DFT results

compound; case; functional; remark; ¹⁷O QCC (C_Q) [MHz]
amorphous InGaZnO4 (cooled at 270 K/ps); "O atom (bonded to 2 In and 1 Zn; 2.97 Å from the defect) at an O vacancy (charge +2; the missing O was bonded to 2 In and 2 Zn; nearest metals In at 2.2 Å, In at 2.4 Å, Zn at 2.7 Å, Zn at 2.9 Å and Zn at 3.1 Å)"; LAK on r2SCAN geometries; "such values missed their lab check; a learned potential made the glass"; 3.93